We ran PET-OMat-S (machine-learned potential) on a (100) slab of PuCu2Si2 (space group No. 139) (3.9 Å film) (remark: not the ground state) and found that its surface energy is 1.53 J/m². When a (100) slab of Cd5S3SeTe (space group No. 44) (8.5 Å film) is calculated with mBEEF (remark: doubtful: it includes the strain energy of another functional's geometry), the surface energy is 0.31 J/m². When a (010) slab of In4GaAs3Sb2 (space group No. 8) (8.7 Å film) is calculated with DFT-HSE06 (remark: doubtful: it includes the strain energy of another functional's geometry), the surface energy is 0.44 J/m². We ran r2SCAN+SOC on a (10-10) slab of Y2ZrRh3 (space group No. 164) (12.2 Å film) (remark: doubtful: it includes the strain energy of another functional's geometry) and found that its surface energy is 1.39 J/m². We ran DFT-PBEsol on a (100) slab of Ru2AlP (space group No. 63) (6.1 Å film) and found that its surface energy is 2.26 J/m². When a (100) slab of Ta4MoVC6 (space group No. 12) (9.3 Å film) is calculated with SG4 (remark: doubtful: it includes the strain energy of another functional's geometry), the surface energy is 3.66 J/m². When a (11-20) slab of Cs2SiH6 (space group No. 164) (8.6 Å film) is calculated with DFT-PBEsol, the surface energy is 0.34 J/m². When a (11-20) slab of AuIn2Sn2Sb (space group No. 166) (5.4 Å film) is calculated with HSEsol (remark: doubtful: it includes the strain energy of another functional's geometry), the surface energy is 0.39 J/m². When the (100) surface of CsMgBi (space group P4/nmm) (12.5 Å film) is calculated with DFT-r2SCAN, the surface energy is 0.35 J/m². We ran WC on the (110) surface of Mg5AgSn4 (space group P4/mmm) (7.0 Å film) (remark: doubtful: it includes the strain energy of another functional's geometry) and found that its surface energy is 0.67 J/m². We ran r2SCAN+D3(BJ) on a (100) slab of Rh5Ge2Si (space group No. 55) (5.4 Å film) and found that its surface energy is 2.16 J/m². We ran r2SCAN+rVV10 on a (010) slab of GaAl4P2Sb3 (space group No. 8) (4.2 Å film) (remark: doubtful: it includes the strain energy of another functional's geometry) and found that its surface energy is 0.67 J/m².